## Cu6Ni (space group C2/m)
MEAM (force field) results
shear modulus (Hill average): 56.63 GPa
Young's modulus (Hill average): 150.7 GPa
Poisson's ratio (Hill average): 0.331
longitudinal speed of sound in a polycrystal: 5.004 km/s
transverse speed of sound in a polycrystal: 2.516 km/s
elastic Debye temperature: 370.4 K

## ZnLaSi (space group P63/mmc), neutral carbon interstitial, relative to the pure elements, supercell of 36 atoms
MS1 results
remark: doubtful: it includes the strain energy of another functional's geometry
defect formation energy: 1.4 eV

## Ni3AuSb8 (space group R-3), neutral Ni-on-Sb antisite (next to 3 Ni and 1 Sb), 48-atom cell
r2SCAN results
density of states within about 0.4 eV of the Fermi level: 0.415 states/eV per atom

## Sc2YSb3, (100) surface slab, approx. thickness: 8 Å, orientation: {110} (parent cubic basis), substitution: Er for outermost Y
PBEsol results
mean distance to the nearest neighbour: 2.897 Å
height between the outermost atoms: 6.654 Å
distance from a replaced site to the nearest atom of the rest of the film: 2.951 Å

## In3PdRu2Sc3 (10-10) surface (space group P-62m), d_slab = 13.2 Å
r2SCAN results
mean distance to the nearest neighbour: 2.700 Å
distance between the film's outermost nuclei: 11.40 Å
shortest distance between two atoms: 2.523 Å

## Al (space group Fm-3m)
LDA results
remark: doubtful: the k-mesh, or the interpolation on it, may be too coarse
density of states within about 0.4 eV of the Fermi level: 0.407 states/eV per atom

## Ge2SnF8 (space group C2/m), oxygen substitutional on fluorine (site 3 of 3), on 1 of 24 sublattice sites
r²SCAN+rVV10 results
calculated widest gap near the Fermi level: 1.659 eV
calculated gap between filled and empty levels: 1.390 eV

## Al2Pt7Ca3 (space group C2/m), neutral antisite aluminum on the calcium sublattice (20-fold site), relative to the pure elements, supercell of 36 atoms
r2SCAN results
defect formation energy: 2.5 eV

## Sn5Ge3Si6 (space group P1), neutral antisite germanium on the silicon sublattice (next to 1 Ge and 3 Sn), relative to the pure elements, supercell of 28 atoms
r2SCAN results
defect formation energy: -0.1 eV

## Y2IrNi (space group P21/m), (010) surface, 8.1 Å film
TM results
work function: 3.4 eV

## Cd3Zn3Se5Te (space group Cm), neutral Te-on-Se antisite (site 2 of 5), 36-atom cell
HSE06 results
calculated widest gap near the Fermi level: 1.682 eV
calculated gap between filled and empty levels: 1.682 eV

## Ti4NiCu (space group P4/mmm)
PBEsol results
elastic constant C33: 174.8 GPa
elastic constant C44: 90.51 GPa
Poisson's ratio (Hill average): 0.311
longitudinal speed of sound in a polycrystal: 6.184 km/s
transverse speed of sound in a polycrystal: 3.241 km/s
elastic Debye temperature: 442.8 K